Computed values

1. trigonal Ti2SiMoC4 in P3m1, trigonal: r2SCAN meta-GGA DOS near EF (about ±0.2 eV) 0.268 states/eV per atom, G_VRH 66.89 GPa, VRH-averaged elastic modulus E 180.3 GPa, elastic stiffness coefficient c11 306.4 GPa, elastic stiffness coefficient c12 140.0 GPa, elastic stiffness coefficient c13 132.6 GPa
2. hexagonal Zn3V in P63/mmc, hexagonal: DFT (PBEsol) DOS near EF (about ±0.2 eV) 0.707 states/eV per atom, maximum local spin moment 0.788 μB
3. hexagonal SnRh2Ba in P63/mmc, hexagonal, (10-10) in-plane biaxial strain of -1%: HSE06 hybrid DFT DOS near EF (about ±0.2 eV) 0.311 states/eV per atom, ΔE vs. the undeformed cell 1.690 meV/atom, average in-plane stress (σxx + σyy)/2 (tensile > 0) -1.166 GPa
4. Ti2OF5 in Imm2: PBEsol+U DOS near EF (about ±0.2 eV) 0.357 states/eV per atom, spin polarization near the Fermi level 100 %, maximum local spin moment 0.527 μB